First-principles data

Formula & Symmetry & System & Method & Remark & Result \\
\hline
the gas-phase dissociative electron attachment e⁻ + SbMe2(OiPr) → SbMe(OiPr)⁻ + CH3 & - & - & CCSD(T)//ωB97X-D3(BJ) & not checked against measurements & thermochemical threshold energy at 0 K 1.44 eV \\
α-quartz silica & P3$_{2}$21 & S-Al pair ($\mathrm{S_{O}}$–$\mathrm{Al_{Si}}$), charge 0, spin 1/2, about C1 symmetry, nucleus: O with 2 Si at 1.62 Å, 3.11 Å from the atom with the most spin & PBEsol on HSE06 geometries & - & isotropic ¹⁷O hyperfine coupling a -10.7 MHz; axial ¹⁷O hyperfine coupling b (A∥ = a + 2b) -4.20 MHz; quadrupole coupling eQVzz/h of ¹⁷O -5.04 MHz; net spin on the atom (in its Voronoi cell) 0.030 electrons \\
the reaction Ir(cod)Cp(g) + 67/2 N2O(g) → Ir(s) + 12 CO2(g) + CO(g) + 67/2 N2(g) + 17/2 H2O(g) & - & cod: 1,5-cyclooctadiene & RPBE//rev-vdW-DF2 & this method missed its lab check, putting depositions too far uphill & electronic reaction energy -81.55 eV; reaction free energy with each gas at 1 bar (200 °C) -98.13 eV; reaction free energy with each gas at 1 bar (300 °C) -101.26 eV; reaction free energy with each gas at 1 bar (400 °C) -104.45 eV \\
wurtzite gallium nitride & P6$_{3}$mc & Ga-P pair ($\mathrm{Ga_{i}}$–$\mathrm{P_{N}}$), μ$_{tot}$(q = +3) = 0 μB, μ$_{tot}$(q = +2) = 1 μB, q = +2 in a metastable atomic configuration & DD-r²SCAN + one-dimensional multiphonon theory with HSE06 coupling & one charge is never the lowest (negative U); from an extrapolated curve; near or past the s-wave limit, so it only shows fast capture; depends on where the coupling is taken; such values missed their lab check badly, and real capture can be far faster & direct multiphonon capture cross-section at 300 K (electron capture at charge +3) 7.3e-14 cm² \\
zinc-blende GaAs & F-43m & Se on As's site next to interstitial H, charge +1, spin 1/2, about C3v symmetry, nucleus: Se with 1 H at 1.76 Å and 3 Ga at 2.52 to 2.53 Å, part of the defect and with the most spin & r²SCAN on HSE06 geometries & this charge is never the stable one; the isotropic part lacks core polarization; in a test radical the isotropic part was over 25% off the all-electron value & isotropic ⁷⁷Se hyperfine coupling a 338 MHz; axial ⁷⁷Se hyperfine coupling b (A∥ = a + 2b) 195 MHz \\
a 6-layer stack of WSe2 in AbA BcB AbA CaC AbA BcB stacking & - & sites lettered from the bottom, anions in capitals & optB86b-vdW & not checked against measurements & mean electrostatic potential at layer 2's atoms minus layer 1's (from the bottom) -39.2 mV; mean electrostatic potential at layer 3's atoms minus layer 2's (from the bottom) 49.1 mV; mean electrostatic potential at layer 4's atoms minus layer 3's (from the bottom) 49.6 mV; mean electrostatic potential at layer 5's atoms minus layer 4's (from the bottom) -49.8 mV; mean electrostatic potential at layer 6's atoms minus layer 5's (from the bottom) -58.6 mV \\
the aqueous cleavage of the Si-O bond of SiF3-OHf(OH)3 (a cluster model of a silicate of Hf) by HF with H3O⁺ & - & 3 further explicit waters, etchant at 1 mol/L, its parts already together, an alternative to the lowest path found, associative path & r²SCAN-D4/SMD//B3LYP-D4 & this method missed its lab check; the metal has fewer neighbors than in many solids, so may react far more easily than its film; the metal may hold too few waters; forms with a further bridge, which can be much lower, were left out & Gibbs energy barrier at 25 °C (largest rise from the reactants or any minimum reached first) 39.4 kJ/mol \\
Mg on Al's site near the interface of amorphous Al2O3 on amorphous InGaZnO4 & - & 0.5 Å into the amorphous Al2O3 from interface 2, at a site bonded to 4 O, Fermi level at the VBM of amorphous InGaZnO4, against hcp Mg and fcc Al & HISS & one site in one model; not converged with the cell's size; a hybrid's energy for a metal is a doubtful reference; not checked against measurements & formation energy (charge 0) 3.89 eV \\